First-principles data

4H-SiC (P63mc), interstitial H, 4H polytype, charge -1, C3v symmetry, local vibrational mode: the highest of 2 by r²SCAN -> share of the mode's kinetic energy (on the defect's H) 0.94, angle of the motion from the c axis (for the defect's H) 0 degrees
monoclinic HfO2 (#14), C–Ca complex (C(O)–Ca(Hf)), charge +2, at a 3-fold site of O, C1 symmetry, local vibrational mode: the 2nd highest of 2, mainly a stretch of O-C by r²SCAN -> share of the mode's kinetic energy (on the defect's C) 0.65, share of the mode's kinetic energy (on an O 1.33 Å from the defect's C) 0.33
cubic diamond (C), O interstitial defect, charge 0, C2 symmetry, local vibrational mode: the 2nd highest of 2 found about its light atoms, mostly of atoms other than the defect's O by r²SCAN -> share of the mode's kinetic energy (on a C 1.27 Å from the defect's O) 0.36, share of the mode's kinetic energy (on a C 1.26 Å from the defect's O) 0.35, share of the mode's kinetic energy (on the defect's O) 0.04
low quartz (SiO2), As–O complex (As(Si)–O(i)), charge +1, C1 symmetry, local vibrational mode: the only one, in a phonon gap by r²SCAN -> share of the mode's kinetic energy (on an O 1.47 Å from the defect's O) 0.51, share of the mode's kinetic energy (on the defect's O) 0.30, share of the mode's kinetic energy (on a nearby Si) 0.08, angle of the motion from the c axis (for the defect's O) 30 degrees
c-Si, C–Co complex (C(Si)–Co(i)), charge 0, C2v symmetry, local vibrational mode: the 3rd highest of 3 found about its light atoms by r²SCAN (remark: further local modes may be missing) -> share of the mode's kinetic energy (on the defect's C) 0.80, share of the mode's kinetic energy (on a Si 1.99 Å from the defect's C, the higher in share of 2 such) 0.06, share of the mode's kinetic energy (on a Si 1.99 Å from the defect's C, the lower in share of 2 such) 0.06, share of the mode's kinetic energy (on a Si 1.98 Å from the defect's C, the higher in share of 2 such) 0.03, share of the mode's kinetic energy (on a Si 1.98 Å from the defect's C, the lower in share of 2 such) 0.02, angle of the motion from a ⟨110⟩ direction (for the defect's C) 0 degrees
alpha-Al2O3 (#167), C dopant on an Al site, charge -1, C3 symmetry, local vibrational mode: the only one found about its light atoms by r²SCAN (remark: further local modes may be missing) -> share of the mode's kinetic energy (on the defect's C) 0.74, share of the mode's kinetic energy (on an O 1.50 Å from the defect's C, the highest in share of 3 such) 0.07, share of the mode's kinetic energy (on an O 1.50 Å from the defect's C, the 2nd highest in share of 3 such) 0.07, share of the mode's kinetic energy (on an O 1.50 Å from the defect's C, the 3rd highest in share of 3 such) 0.07, angle of the motion from the c axis (for the defect's C) 1 degrees
beta-Ga2O3, Sn–H complex (Sn(Ga)–H(i)), charge 0, at a 6-fold site of Ga, Cs symmetry, local vibrational mode: the 2nd highest of 3 by r²SCAN -> share of the mode's kinetic energy (on the defect's H) 0.97
wurtzite AlN (P63mc), B on Al's site next to interstitial H, charge -1, Cs symmetry, local vibrational mode: the 5th highest of 5, mostly of atoms other than the defect's H and B, in a phonon gap by r²SCAN -> share of the mode's kinetic energy (on an N 1.64 Å from the defect's B, the highest in share of 3 such) 0.10, share of the mode's kinetic energy (on the defect's B) 0.09, share of the mode's kinetic energy (on an N 1.64 Å from the defect's B, the 2nd highest in share of 3 such) 0.07, share of the mode's kinetic energy (on a nearby Al, the higher in share of 2 such) 0.06, share of the mode's kinetic energy (on a nearby Al, the lower in share of 2 such) 0.06, share of the mode's kinetic energy (on an N 1.64 Å from the defect's B, the 3rd highest in share of 3 such) 0.04
monoclinic ZrO2, Nb–H complex (Nb(Zr)–H(i)), charge 0, C1 symmetry, local vibrational mode: the 2nd highest of 3 by r²SCAN -> share of the mode's kinetic energy (on the defect's H) 0.95, share of the mode's kinetic energy (on an O 2.12 Å from the defect's H) 0.03
monoclinic InGaZnO4 (#10), vacancy–H complex (V(Ga)–H(i)), Ga and Zn ordered in rows, charge -2, Cs symmetry, local vibrational mode: the highest of 3, mainly a stretch of O-H by r²SCAN -> share of the mode's kinetic energy (on the defect's H) 0.94, share of the mode's kinetic energy (on an O 0.98 Å from the defect's H) 0.06
β-Si3N4, B–Ti complex (B(Si)–Ti(Si)), charge -1, Cs symmetry, local vibrational mode: the 2nd highest of 3, in a phonon gap by r²SCAN -> share of the mode's kinetic energy (on an N 1.61 Å from the defect's B) 0.27, share of the mode's kinetic energy (on an N 1.60 Å from the defect's B) 0.25, share of the mode's kinetic energy (on the defect's B) 0.14, share of the mode's kinetic energy (on an N 1.67 Å from the defect's B) 0.04
HfZrO4 (Pc), interstitial N, polar orthorhombic phase, Hf and Zr in alternate (001) planes, charge +3, C1 symmetry, local vibrational mode: the 2nd highest of 2 by r²SCAN (remark: may lie within the host's longitudinal optical band) -> share of the mode's kinetic energy (on the defect's N) 0.60, share of the mode's kinetic energy (on an O 1.43 Å from the defect's N) 0.10, share of the mode's kinetic energy (on an O 1.42 Å from the defect's N, the higher in share of 2 such) 0.09, share of the mode's kinetic energy (on an O 1.42 Å from the defect's N, the lower in share of 2 such) 0.08
hexagonal GaN, P–H complex (P(N)–H(i)), charge -1, Cs symmetry, local vibrational mode: the 3rd highest of 3 by r²SCAN -> share of the mode's kinetic energy (on the defect's H) 0.94, angle of the motion from the c axis (for the defect's H) 18 degrees
B4 ZnO, vacancy–H complex (V(Zn)–H(i)), charge -1, Cs symmetry, local vibrational mode: the 4th highest of 5 found about its light atoms, mostly of atoms other than the defect's H, in a phonon gap by r²SCAN (remark: further local modes may be missing) -> share of the mode's kinetic energy (on an O 0.98 Å from the defect's H) 0.50, share of the mode's kinetic energy (on the defect's H) 0.03, share of the mode's kinetic energy (on a nearby Zn) 0.02
diamond-cubic Ge, In–H complex (In(Ge)–H(i)), at the measured lattice, charge 0, Cs symmetry, local vibrational mode: the highest of 3, mainly a stretch of Ge-H by r²SCAN (remark: the cell may be too small) -> share of the mode's kinetic energy (on the defect's H) 0.99, angle of the motion from a ⟨111⟩ direction (for the defect's H) 7 degrees
zinc-blende GaP, vacancy–H complex (V(Ga)–H(i)), charge 0, C3v symmetry, local vibrational mode: the highest of 2, mainly a stretch of P-H by r²SCAN -> share of the mode's kinetic energy (on the defect's H) 0.97, share of the mode's kinetic energy (on a P 1.41 Å from the defect's H) 0.03, angle of the motion from a ⟨111⟩ direction (for the defect's H) 0 degrees
hexagonal BN, vacancy–H complex (V(B)–H(i)), at the measured lattice, charge 0, Cs symmetry, local vibrational mode: the only one, mainly a stretch of N-H by r²SCAN -> share of the mode's kinetic energy (on the defect's H) 0.93, share of the mode's kinetic energy (on an N 1.02 Å from the defect's H) 0.07, angle of the motion from the c axis (for the defect's H) 88 degrees
anatase TiO2 (I41/amd), interstitial H, charge +1, Cs symmetry, local vibrational mode: the highest of 2, mainly a stretch of O-H by r²SCAN -> share of the mode's kinetic energy (on the defect's H) 0.94, share of the mode's kinetic energy (on an O 0.98 Å from the defect's H) 0.06, angle of the motion from the c axis (for the defect's H) 83 degrees
sinoite (Si2N2O), B dopant on a Si site, charge -1, C1 symmetry, local vibrational mode: the highest of 3, mostly of atoms other than the defect's B, in a phonon gap by r²SCAN -> share of the mode's kinetic energy (on an N 1.61 Å from the defect's B, the higher in share of 2 such) 0.34, share of the mode's kinetic energy (on an N 1.61 Å from the defect's B, the lower in share of 2 such) 0.17, share of the mode's kinetic energy (on an N 1.60 Å from the defect's B) 0.10, share of the mode's kinetic energy (on a nearby Si, the highest in share of 3 such) 0.08, share of the mode's kinetic energy (on a nearby Si, the 2nd highest in share of 3 such) 0.07, share of the mode's kinetic energy (on a nearby Si, the 3rd highest in share of 3 such) 0.04